thermal ALD of Ru on Ru(10-11) from Ru(PhEt)(chd), then H2, doses: 10 Pa for 2 s then 100 Pa for 10 s, with 5 s purges, PhEt: ethylbenzene, chd: 1,3-cyclohexadiene / a mean-field microkinetic model on r²SCAN+rVV10//rev-vdW-DF2 (worse than guessing on published processes) (remark: this model missed its lab check; the model has no sink for the precursor's carbon, so any that stays limits growth; no growth of Ru, with solid C favoured; that may be false, as this functional puts deposition too far uphill) / net growth per cycle of ruthenium at a deposition temperature of 200 °C 0.00 atoms/nm² / net growth per cycle of ruthenium at a deposition temperature of 300 °C 0.0052 atoms/nm² / net growth per cycle of ruthenium at a deposition temperature of 400 °C 0.082 atoms/nm²